Simulation summary

crystal & space group & theory & net spin moment [Bohr magnetons per atom] \\
\hline
orthorhombic copper aluminum ditelluride & Pmc2_1 & r²SCAN+rVV10 & 0.00 \\